DFT results

| formula | case | theory | remark | initial-state O 1s core-level shift (CLS) from the mean O binding energy in the defect-free film [eV] | initial-state contribution to the O 1s binding energy shift, referenced to the same atom with no defect present [eV] |
|---|---|---|---|---|---|
| non-crystalline InGaZnO4 | O atom (bonded to 1 Ga and 3 Zn; 2.92 Å from the defect) at an O vacancy holding one H (charge +1; as H on metal; the missing O was bonded to 3 In and 1 Zn; nearest metals Zn at 1.8 Å, In at 2.2 Å, In at 2.3 Å, In at 2.5 Å and Zn at 3.0 Å) | DFT (r2SCAN) | not checked against measurements; a learned potential made the glass; without the cell's charged background, about 0.2 eV higher per unit of positive charge; with the core hole its sign may differ | 0.89 | 0.11 |